{"compound": "(42-1) monoclinic V4Rh surface", "space_group": "C2/m", "method": "r2SCAN", "electron work function [eV]": 3.8}